HISS run on PbSi4C in Imm2 finished: electronic density of states near the Fermi level (within about 0.2 eV) = 0.225 states/eV per atom
hybrid DFT (HSE06) run on Ir4ScY3 in P4/mmm finished: electronic density of states near the Fermi level (within about 0.2 eV) = 0.231 states/eV per atom
DFT (PBEsol) run on ZrPdAuSn in F-43m finished: electronic density of states near the Fermi level (within about 0.2 eV) = 0.401 states/eV per atom, ⟨vF⟩ = 6.147 10⁵ m/s, elastic stiffness c11 = 139.5 GPa, elastic stiffness c12 = 148.4 GPa, elastic stiffness c44 = 53.77 GPa
r2SCAN+SOC run on W2RuTiN4 in Amm2 finished: electronic density of states near the Fermi level (within about 0.2 eV) = 0.424 states/eV per atom